We ran DD-PBE0 on HSE06 geometries on a Mg(Al) center in alpha-aluminum oxide (R-3c, no. 167) (charge 0, spin 1/2, about C1 symmetry, nucleus: O with 3 Al at 1.84 to 1.91 Å and 1 Mg at 2.10 Å, 2.68 Å from the atom with the most spin) and found that its ¹⁷O A_iso is -3.09 MHz, its b(¹⁷O) in A∥ = a + 2b is -4.15 MHz, its ¹⁷O quadrupole coupling constant is 3.31 MHz and its ∫(ρ↑ − ρ↓) dV over the atom's Voronoi cell is 0.021 electrons.

We ran PBEsol on HSE06 geometries on the H(i)–C(O) complex in alpha-quartz silicon dioxide (P3_221, no. 154) (charge 0, spin 1/2, about C1 symmetry, nucleus: O with 2 Si at 1.61 to 1.62 Å, 2.8 Å from the atom with the most spin) and found that its ¹⁷O A_iso is -6.02 MHz, its b(¹⁷O) in A∥ = a + 2b is -3.24 MHz, its ¹⁷O quadrupole coupling constant is -4.76 MHz and its ∫(ρ↑ − ρ↓) dV over the atom's Voronoi cell is 0.021 electrons.

When a Ni(Hf) center in baddeleyite-type hafnia (charge +1, spin 1/2, about C1 symmetry, nucleus: O with 1 Ni at 1.85 Å and 2 Hf at 2.10 to 2.14 Å, 2.55 Å from the atom with the most spin) is calculated with PBEsol on HSE06 geometries (remark: a lower, rearranged state exists; the ground state is unsure), the ¹⁷O A_iso is -7.50 MHz, the b(¹⁷O) in A∥ = a + 2b is -11.2 MHz, the ¹⁷O quadrupole coupling constant is -7.10 MHz and the ∫(ρ↑ − ρ↓) dV over the atom's Voronoi cell is 0.068 electrons.

When a N(O) center in monoclinic zirconium dioxide (P2_1/c, no. 14) (charge +2, spin 1/2, on the O site with 3 Zr at a mean 2.09 Å, about C1 symmetry, nucleus: O with 3 Zr at 2.06 to 2.13 Å, 2.72 Å from the atom with the most spin) is calculated with r2SCAN on HSE06 geometries (remark: in a test radical the isotropic part was over 25% off the all-electron value), the ¹⁷O A_iso is -10.0 MHz and the b(¹⁷O) in A∥ = a + 2b is -5.10 MHz.

When a Cu(Zn) center in wurtzite zinc(II) oxide (P6_3mc, no. 186) (charge 0, spin 1/2, about Cs symmetry, nucleus: O with 3 Zn at 1.96 to 1.98 Å and 1 Cu at 1.99 Å, 1.99 Å from the atom with the most spin, mean of 2 alike) is calculated with DD-PBE0 on HSE06 geometries (remark: its structure isn't quite that of the measured centre), the ¹⁷O A_iso is -7.70 MHz, the b(¹⁷O) in A∥ = a + 2b is -5.80 MHz and the ∫(ρ↑ − ρ↓) dV over the atom's Voronoi cell is 0.029 electrons.

We ran PBEsol on HSE06 geometries on a Ni(Ga) center in beta-gallium(III) oxide (C2/m, no. 12) (charge -1, spin 1, on the Ga site with 6 O at a mean 2.00 Å, about Cs symmetry, nucleus: O with 2 Ga at 1.80 to 1.90 Å and 1 Ni at 2.03 Å, 2.03 Å from the atom with the most spin, mean of 2 alike) and found that its ¹⁷O A_iso is -25.8 MHz, its b(¹⁷O) in A∥ = a + 2b is -6.19 MHz, its ¹⁷O quadrupole coupling constant is 4.73 MHz and its ∫(ρ↑ − ρ↓) dV over the atom's Voronoi cell is 0.069 electrons.